{"formula": "Pb₂ZrTiO₆", "sg": "#160", "case": "W dopant on a Pb site (W_Pb), site 3a, first coordination shell 9 × O, average site–O distance 2.77 Å", "xc": "hybrid DFT (HSE06)", "remark": "spin-orbit coupling matters here, and is left out; less sure for a partly filled d or f shell; a charge may not be stable; the host's gap is unsure", "trap level Et − Ev (−4/−3) [eV]": 3.64, "trap depth Ec − Et (−4/−3) [eV]": 0.28}
{"formula": "ferroelectric LiTaO3", "sg": "R3c", "case": "Ag on Ta's site", "xc": "G0W0@r2SCAN + r2SCAN relaxation energies", "remark": "less sure for a partly filled d or f shell; the host's gap is unsure; not converged with the cell's size; not checked against measurements", "trap level Et − Ev (−4/−3) [eV]": 3.52}
{"formula": "HfO₂", "sg": "#29", "case": "Sr–N defect pair (Sr_Hf–N_O), lowest formation energy configuration for each q", "xc": "DD-r2SCAN", "remark": "its two charges lie on unlike sites or axes; not checked against measurements", "trap level Et − Ev (0/+1) [eV]": 1.98, "∂(ε(+1/0) − E_VBM)/∂P [meV/GPa]": -13, "∂(E_CBM − ε(+1/0))/∂P [meV/GPa]": 24}
{"formula": "β-Si3N4", "sg": "P63/m", "case": "Ge on Si's site", "xc": "DD-RSH-CAM", "remark": "a charge may not be stable; the carriers may be the host's own", "trap level Et − Ev (−4/−2) [eV]": 6.64, "trap depth Ec − Et (−4/−2) [eV]": 0.23}
{"formula": "diamond cubic Si", "sg": "#227", "case": "C–Bi defect pair (C_Si–Bi_Si), M_tot = 0 μ_B at q = +1, M_tot = 1 μ_B at q = 0", "xc": "hybrid DFT (HSE06)", "trap level Et − Ev (0/+1) [eV]": 0.78, "trap depth Ec − Et (0/+1) [eV]": 0.36}
{"formula": "zinc blende GaAs", "sg": "#216", "case": "vacancy–C defect pair (V_As–C_As), M_tot = 0 μ_B at q = +2, M_tot = 1 μ_B at q = +1", "xc": "HISS", "remark": "one charge is never the lowest (negative U); this method missed its lab check", "trap level Et − Ev (+1/+2) [eV]": 0.67, "trap depth Ec − Et (+1/+2) [eV]": 1.05}
{"formula": "wurtzite BeO", "sg": "P63mc", "case": "Se on O's site", "xc": "r2SCAN with HSE06 band edges", "remark": "an unsure finite-size correction; the carriers may be the host's own; a charge may not be stable; the host's gap may be too narrow", "trap level Et − Ev (+4/+6) [eV]": 0.33, "trap depth Ec − Et (+4/+6) [eV]": 9.23}
{"formula": "wurtzite ZnO", "sg": "#186", "case": "Re dopant on a Zn site (Re_Zn), lowest formation energy configuration for each q", "xc": "hybrid DFT (HSE06)", "remark": "not checked against measurements", "trap level Et − Ev (+2/+3) [eV]": 2.02, "∂(ε(+3/+2) − E_VBM)/∂P [meV/GPa]": -37, "∂(E_CBM − ε(+3/+2))/∂P [meV/GPa]": 53}
{"formula": "Se on S's site beside a vacancy of S across the layer in free-standing monolayer 2H-WS₂", "xc": "r2SCAN+rVV10 + SOC", "remark": "such values missed their lab check", "trap level Et − Ev (−1/0) [eV]": 1.58, "trap depth Ec − Et (−1/0) [eV]": 0.13, "CTL (0/-1) w.r.t. vacuum [eV]": -4.14}
{"formula": "Si2CN4", "sg": "Aea2", "case": "interstitial Pt", "xc": "DD-RSH-CAM", "remark": "a lower state may be missing; spin-orbit coupling matters here, and is left out; less sure for a partly filled d or f shell; a charge may not be stable; this method missed its lab check", "trap level Et − Ev (−1/0) [eV]": 4.94, "trap depth Ec − Et (−1/0) [eV]": 2.51, "trap level Et − Ev (−2/−1) [eV]": 5.09, "trap depth Ec − Et (−2/−1) [eV]": 2.37}
{"formula": "cubic La2O3", "sg": "Ia-3", "case": "Pb on La's site, on the 8a site with 6 O neighbours at a mean 2.45 Å", "xc": "G0W0@r2SCAN + r2SCAN relaxation energies", "remark": "spin-orbit coupling matters here, and is left out; r2SCAN misplaces the host's 4f levels; a charge may not be stable; the host's gap may be too narrow; not converged with the cell's size; not checked against measurements", "trap level Et − Ev (−2/−1) [eV]": 4.91, "trap level Et − Ev (−3/−2) [eV]": 4.85}
{"formula": "Fe_N defect in a freestanding h-BN monolayer", "xc": "r2SCAN+rVV10", "remark": "such values missed their lab check", "trap level Et − Ev (+1/+2) [eV]": -1.89, "CTL (+2/+1) w.r.t. vacuum [eV]": -7.93, "trap level Et − Ev (0/+1) [eV]": 1.16, "CTL (+1/0) w.r.t. vacuum [eV]": -4.88, "trap level Et − Ev (−1/0) [eV]": 4.04, "CTL (0/-1) w.r.t. vacuum [eV]": -2.00}
{"formula": "Co on Pt's site in free-standing monolayer 1T-PtS2", "xc": "r2SCAN+rVV10", "remark": "depends on the cell's size; such values missed their lab check", "trap level Et − Ev (0/+1) [eV]": -0.34, "trap depth Ec − Et (0/+1) [eV]": 2.40, "CTL (+1/0) w.r.t. vacuum [eV]": -7.02}
{"formula": "an adatom of Au on free-standing monolayer WSe2 (2H) under 2% biaxial compression", "xc": "dielectric-dependent range-separated hybrid r2SCAN", "remark": "such values missed their lab check", "trap level Et − Ev (0/+1) [eV]": 0.32, "trap depth Ec − Et (0/+1) [eV]": 2.35, "CTL (+1/0) w.r.t. vacuum [eV]": -5.38, "trap level Et − Ev (−1/0) [eV]": 1.86, "trap depth Ec − Et (−1/0) [eV]": 0.81, "CTL (0/-1) w.r.t. vacuum [eV]": -3.84}
{"formula": "α-Ge", "case": "Sn–S defect pair (Sn_Ge–S_Ge), M_tot = 1 μ_B at q = +1, M_tot = 0 μ_B at q = 0", "xc": "HISS", "remark": "it has rearranged away from the named sites; this method missed its lab check", "trap level Et − Ev (0/+1) [eV]": 0.61, "trap depth Ec − Et (0/+1) [eV]": 0.45}
{"formula": "Zn₄SeS₃", "sg": "#215", "case": "interstitial Al atom (Alᵢ), ordered alloy", "xc": "DD-RSH-CAM", "remark": "a lower state may be missing; a charge may not be stable; the guest may have taken a host atom's site; this method missed its lab check", "trap level Et − Ev (+2/+3) [eV]": 2.17, "trap depth Ec − Et (+2/+3) [eV]": 1.54, "trap level Et − Ev (+1/+2) [eV]": 2.28, "trap depth Ec − Et (+1/+2) [eV]": 1.43}
{"formula": "B1 PbS", "case": "interstitial W atom (Wᵢ)", "xc": "r2SCAN+rVV10 with HSE06 band edges", "remark": "a lower state may be missing; spin-orbit coupling matters here, and is left out; less sure for a partly filled d or f shell; a charge may not be stable; this method missed its lab check", "trap level Et − Ev (+4/+5) [eV]": 0.13, "trap depth Ec − Et (+4/+5) [eV]": 0.68}
{"formula": "InAl₃P₄", "sg": "#215", "case": "interstitial Co atom (Coᵢ), ordered alloy", "xc": "r2SCAN with HSE06 band edges", "remark": "a lower state may be missing; less sure for a partly filled d or f shell; the host's gap may be too narrow", "trap level Et − Ev (+1/+2) [eV]": 0.41, "trap depth Ec − Et (+1/+2) [eV]": 2.00, "trap level Et − Ev (0/+1) [eV]": 1.61, "trap depth Ec − Et (0/+1) [eV]": 0.79, "trap level Et − Ev (−1/0) [eV]": 2.14, "trap depth Ec − Et (−1/0) [eV]": 0.27}
{"formula": "MgZn₇Se₈", "sg": "#216", "case": "Pt dopant on a Zn site (Pt_Zn), ordered compound, not a random alloy, Wyckoff site 4b, 4 × Se at d_avg = 2.47 Å", "xc": "r2SCAN with HSE06 band edges", "remark": "spin-orbit coupling matters here, and is left out; less sure for a partly filled d or f shell; the host's gap may be too narrow", "trap level Et − Ev (0/+1) [eV]": 0.79, "trap depth Ec − Et (0/+1) [eV]": 1.70, "trap level Et − Ev (−1/0) [eV]": 1.72, "trap depth Ec − Et (−1/0) [eV]": 0.78}
{"formula": "GaAl₇N₈", "sg": "#8", "case": "interstitial Ar atom (Arᵢ), ordered alloy", "xc": "hybrid DFT (HSE06)", "remark": "the carriers may be the host's own; a lower state may be missing; the guest may have taken a host atom's site; the host's gap may be too narrow; this method missed its lab check", "trap level Et − Ev (+2/+3) [eV]": 0.90, "trap depth Ec − Et (+2/+3) [eV]": 4.33}
{"formula": "monoclinic Ga₂O₃", "case": "Zn–Fe defect pair (Zn_Ga–Fe_Ga), lowest formation energy configuration for each q", "xc": "DFT (r2SCAN)", "remark": "not checked against measurements", "trap level Et − Ev (−1/0) [eV]": 1.12, "∂(ε(0/-1) − E_VBM)/∂P [meV/GPa]": 21, "∂(E_CBM − ε(0/-1))/∂P [meV/GPa]": 24}
{"formula": "wurtzite AlN", "sg": "#186", "case": "H–Ti defect pair (Hᵢ–Ti_Al), total magnetization (μB): 1 for q = +1, 0 for q = 0, metastable minimum for q = +1", "xc": "HISS", "remark": "one charge is never the lowest (negative U); this method missed its lab check", "trap level Et − Ev (0/+1) [eV]": 1.60, "trap depth Ec − Et (0/+1) [eV]": 5.02}
{"formula": "Ge₄Se₃S", "sg": "#2", "case": "Mo dopant on a Ge site (Mo_Ge), at the 2i position of the ordered alloy, a site surrounded by 1 S and 2 Se atoms at 2.53 Å on average", "xc": "DD-RSH-CAM", "remark": "less sure for a partly filled d or f shell", "trap level Et − Ev (0/+1) [eV]": 0.79, "trap depth Ec − Et (0/+1) [eV]": 0.62, "trap level Et − Ev (−1/0) [eV]": 1.10, "trap depth Ec − Et (−1/0) [eV]": 0.31}
{"formula": "GaAl₃P₄", "sg": "#215", "case": "Te dopant on a P site (Te_P), ordered alloy", "xc": "DD-RSH-CAM + a hydrogenic model with r2SCAN's band mass", "remark": "this method missed its lab check", "trap level Et − Ev (0/+1) [eV]": 2.31, "trap depth Ec − Et (0/+1) [eV]": 0.15}